Co2Mo5N8 (P2/m), double counting: fixed, bands: r2scan, kelvin: 600 by r2SCAN+DMFT at 600 K with a fixed double counting, paramagnetic => calculated paramagnetic-phase band gap from dynamical mean-field theory 0.0 eV, largest long-lived local moment of the paramagnet along a single axis from dynamical mean-field theory 0.83 Bohr magnetons, maximum root-mean-square z component of the instantaneous local moment in DMFT 1.76 Bohr magnetons
monoclinic Cr<sub>2</sub>CN (C2/m, no. 12), double counting: fixed, bands: r2scan, kelvin: 600 by r2SCAN+DMFT at 600 K with a fixed double counting, paramagnetic => calculated paramagnetic-phase band gap from dynamical mean-field theory 0.0 eV, maximum root-mean-square z component of the instantaneous local moment in DMFT 2.29 Bohr magnetons
trigonal Ga<sub>2</sub>TiS<sub>4</sub> (P-3m1, no. 164), j: 0.1, double counting: fixed, bands: pbesol, kelvin: 600 by PBEsol+DMFT at 600 K with J = 0.1 eV and a fixed double counting, paramagnetic => calculated paramagnetic-phase band gap from dynamical mean-field theory 0.0 eV, ratio of the DMFT effective mass to the band mass 1.48, electronic specific heat coefficient γ per formula unit from dynamical mean-field theory 9.7 mJ/(mol K²), largest long-lived local moment of the paramagnet along a single axis from dynamical mean-field theory 0.36 Bohr magnetons, maximum root-mean-square z component of the instantaneous local moment in DMFT 1.49 Bohr magnetons
VO<sub>2</sub>(M1) (P2<sub>1</sub>/c, no. 14), u: 7.5, double counting: following, bands: pbesol, kelvin: 600 by PBEsol+DMFT at 600 K with U = 7.5 eV, paramagnetic => calculated paramagnetic-phase band gap from dynamical mean-field theory 0.0 eV, largest long-lived local moment of the paramagnet along a single axis from dynamical mean-field theory 0.92 Bohr magnetons, maximum root-mean-square z component of the instantaneous local moment in DMFT 1.56 Bohr magnetons; vs lab value: VO2 (P21/c): band gap 0.6 eV
Co2FeSe3 (P21/m), double counting: fixed, kelvin: 600 by PBEsol+DMFT at 600 K with a fixed double counting, paramagnetic => calculated paramagnetic-phase band gap from dynamical mean-field theory 0.0 eV, ratio of the DMFT effective mass to the band mass 2.18, electronic specific heat coefficient γ per formula unit from dynamical mean-field theory 35.0 mJ/(mol K²), DMFT local moment m<sub>loc</sub> on long timescales 1.60 Bohr magnetons, DMFT instantaneous local magnetic moment 2.42 Bohr magnetons
Ti2Ta5Mn (Pn-3m), double counting: fixed, bands: r2scan, kelvin: 600 by r2SCAN+DMFT at 600 K with a fixed double counting, paramagnetic => calculated paramagnetic-phase band gap from dynamical mean-field theory 0.0 eV, ratio of the DMFT effective mass to the band mass 1.20, electronic specific heat coefficient γ per formula unit from dynamical mean-field theory 32.7 mJ/(mol K²), DMFT local moment m<sub>loc</sub> on long timescales 0.89 Bohr magnetons, DMFT instantaneous local magnetic moment 2.26 Bohr magnetons
trigonal MnVWTe<sub>6</sub> (P3m1, no. 156), double counting: fixed, bands: r2scan, kelvin: 600 by r2SCAN+DMFT at 600 K with a fixed double counting, paramagnetic => calculated paramagnetic-phase band gap from dynamical mean-field theory 0.0 eV, largest long-lived local moment of the paramagnet along a single axis from dynamical mean-field theory 2.94 Bohr magnetons, maximum root-mean-square z component of the instantaneous local moment in DMFT 3.22 Bohr magnetons
FeB-type TiSi by PBEsol+DMFT at 600 K with a fixed double counting, paramagnetic => calculated paramagnetic-phase band gap from dynamical mean-field theory 0.0 eV, ratio of the DMFT effective mass to the band mass 1.15, electronic specific heat coefficient γ per formula unit from dynamical mean-field theory 1.4 mJ/(mol K²), DMFT instantaneous local magnetic moment 1.64 Bohr magnetons, DMFT local moment m<sub>loc</sub> on long timescales 0.06 Bohr magnetons; vs lab value: band gap 0 eV (metallic, no gap)
cubic Fe<sub>4</sub>GaS<sub>8</sub> (F-43m, no. 216), double counting: fixed, bands: pbesol, kelvin: 600 by PBEsol+DMFT at 600 K with a fixed double counting, paramagnetic => calculated paramagnetic-phase band gap from dynamical mean-field theory 0.0 eV, ratio of the DMFT effective mass to the band mass 1.34, electronic specific heat coefficient γ per formula unit from dynamical mean-field theory 31.2 mJ/(mol K²), largest long-lived local moment of the paramagnet along a single axis from dynamical mean-field theory 0.26 Bohr magnetons, maximum root-mean-square z component of the instantaneous local moment in DMFT 1.68 Bohr magnetons
NbV3Pd8 (Pmmm), double counting: fixed, bands: r2scan, kelvin: 600 by r2SCAN+DMFT at 600 K with a fixed double counting, paramagnetic => calculated paramagnetic-phase band gap from dynamical mean-field theory 0.0 eV, ratio of the DMFT effective mass to the band mass 1.38, electronic specific heat coefficient γ per formula unit from dynamical mean-field theory 30.7 mJ/(mol K²), largest long-lived local moment of the paramagnet along a single axis from dynamical mean-field theory 0.59 Bohr magnetons, maximum root-mean-square z component of the instantaneous local moment in DMFT 2.05 Bohr magnetons
cubic CoNi<sub>7</sub> (Im-3m, no. 229), double counting: fixed, bands: r2scan, kelvin: 600 by r2SCAN+DMFT at 600 K with a fixed double counting, paramagnetic => calculated paramagnetic-phase band gap from dynamical mean-field theory 0.0 eV, largest long-lived local moment of the paramagnet along a single axis from dynamical mean-field theory 1.26 Bohr magnetons, maximum root-mean-square z component of the instantaneous local moment in DMFT 1.71 Bohr magnetons
FeNi2Cu (P4/mmm), double counting: fixed, bands: r2scan, kelvin: 600 by r2SCAN+DMFT at 600 K with a fixed double counting, paramagnetic => calculated paramagnetic-phase band gap from dynamical mean-field theory 0.0 eV, largest long-lived local moment of the paramagnet along a single axis from dynamical mean-field theory 2.53 Bohr magnetons, maximum root-mean-square z component of the instantaneous local moment in DMFT 2.74 Bohr magnetons
AgCuO2 (C2/m), double counting: following, bands: r2scan, kelvin: 600 by r2SCAN+DMFT at 600 K, paramagnetic => calculated paramagnetic-phase band gap from dynamical mean-field theory 0.0 eV
hexagonal Ni<sub>2</sub>VSi (P6<sub>3</sub>/mmc, no. 194), double counting: fixed, bands: r2scan, kelvin: 600 by r2SCAN+DMFT at 600 K with a fixed double counting, paramagnetic => calculated paramagnetic-phase band gap from dynamical mean-field theory 0.0 eV, ratio of the DMFT effective mass to the band mass 1.34, electronic specific heat coefficient γ per formula unit from dynamical mean-field theory 10.7 mJ/(mol K²), largest long-lived local moment of the paramagnet along a single axis from dynamical mean-field theory 0.35 Bohr magnetons, maximum root-mean-square z component of the instantaneous local moment in DMFT 1.93 Bohr magnetons
monoclinic FeCo<sub>4</sub>Al (C2/m, no. 12) by PBEsol+DMFT at 600 K with a fixed double counting, paramagnetic => calculated paramagnetic-phase band gap from dynamical mean-field theory 0.0 eV, maximum root-mean-square z component of the instantaneous local moment in DMFT 2.65 Bohr magnetons, largest long-lived local moment of the paramagnet along a single axis from dynamical mean-field theory 2.37 Bohr magnetons
orthorhombic MgTi<sub>5</sub>Cr<sub>6</sub>Ge<sub>6</sub> (Amm2, no. 38), double counting: fixed, bands: pbesol, kelvin: 600 by PBEsol+DMFT at 600 K with a fixed double counting, paramagnetic => calculated paramagnetic-phase band gap from dynamical mean-field theory 0.0 eV, DMFT local moment m<sub>loc</sub> on long timescales 2.20 Bohr magnetons, DMFT instantaneous local magnetic moment 2.9 Bohr magnetons
monoclinic Sc<sub>4</sub>Fe<sub>3</sub>CuSn<sub>4</sub> (Pm, no. 6), double counting: fixed, bands: r2scan, kelvin: 600 by r2SCAN+DMFT at 600 K with a fixed double counting, paramagnetic => calculated paramagnetic-phase band gap from dynamical mean-field theory 0.0 eV, largest long-lived local moment of the paramagnet along a single axis from dynamical mean-field theory 1.93 Bohr magnetons, maximum root-mean-square z component of the instantaneous local moment in DMFT 2.37 Bohr magnetons
rhombohedral Ba<sub>4</sub>Ru<sub>3</sub>O<sub>12</sub> (R-3m, no. 166), double counting: following, bands: r2scan, kelvin: 600 by r2SCAN+DMFT at 600 K, paramagnetic => calculated paramagnetic-phase band gap from dynamical mean-field theory 0.0 eV, DMFT instantaneous local magnetic moment 2.46 Bohr magnetons
monoclinic Fe<sub>3</sub>C<sub>4</sub>H<sub>6</sub>S<sub>3</sub> (C2/m, no. 12), double counting: fixed, bands: pbesol, kelvin: 600 by PBEsol+DMFT at 600 K with a fixed double counting, paramagnetic => calculated paramagnetic-phase band gap from dynamical mean-field theory 0.0 eV, ratio of the DMFT effective mass to the band mass 2.19, electronic specific heat coefficient γ per formula unit from dynamical mean-field theory 23.2 mJ/(mol K²), largest long-lived local moment of the paramagnet along a single axis from dynamical mean-field theory 1.08 Bohr magnetons, maximum root-mean-square z component of the instantaneous local moment in DMFT 2.21 Bohr magnetons
Co2RhPd2 (I4/mmm), double counting: fixed, kelvin: 600 by PBEsol+DMFT at 600 K with a fixed double counting, paramagnetic => calculated paramagnetic-phase band gap from dynamical mean-field theory 0.0 eV, ratio of the DMFT effective mass to the band mass 3.40, electronic specific heat coefficient γ per formula unit from dynamical mean-field theory 97.6 mJ/(mol K²), largest long-lived local moment of the paramagnet along a single axis from dynamical mean-field theory 1.50 Bohr magnetons, maximum root-mean-square z component of the instantaneous local moment in DMFT 1.90 Bohr magnetons
TiFeSi (Pnma), double counting: fixed, bands: pbesol, kelvin: 600 by PBEsol+DMFT at 600 K with a fixed double counting, paramagnetic => calculated paramagnetic-phase band gap from dynamical mean-field theory 0.0 eV, ratio of the DMFT effective mass to the band mass 2.30, electronic specific heat coefficient γ per formula unit from dynamical mean-field theory 28.1 mJ/(mol K²), largest long-lived local moment of the paramagnet along a single axis from dynamical mean-field theory 1.10 Bohr magnetons, maximum root-mean-square z component of the instantaneous local moment in DMFT 1.97 Bohr magnetons
CoPd3Se4 (P42/m), double counting: fixed, bands: r2scan, kelvin: 600 by r2SCAN+DMFT at 600 K with a fixed double counting, paramagnetic => calculated paramagnetic-phase band gap from dynamical mean-field theory 0.0 eV, largest long-lived local moment of the paramagnet along a single axis from dynamical mean-field theory 1.17 Bohr magnetons, maximum root-mean-square z component of the instantaneous local moment in DMFT 1.49 Bohr magnetons
orthorhombic Mn<sub>2</sub>Co<sub>5</sub>Sn (Amm2, no. 38), double counting: fixed, kelvin: 600 by r2SCAN+DMFT at 600 K with a fixed double counting, paramagnetic => calculated paramagnetic-phase band gap from dynamical mean-field theory 0.0 eV, largest long-lived local moment of the paramagnet along a single axis from dynamical mean-field theory 3.40 Bohr magnetons, maximum root-mean-square z component of the instantaneous local moment in DMFT 3.61 Bohr magnetons
tetragonal Co<sub>4</sub>NiPt<sub>3</sub> (I4/mmm, no. 139), double counting: fixed, bands: r2scan, kelvin: 600 by r2SCAN+DMFT at 600 K with a fixed double counting, paramagnetic => calculated paramagnetic-phase band gap from dynamical mean-field theory 0.0 eV, largest long-lived local moment of the paramagnet along a single axis from dynamical mean-field theory 0.90 Bohr magnetons, maximum root-mean-square z component of the instantaneous local moment in DMFT 1.66 Bohr magnetons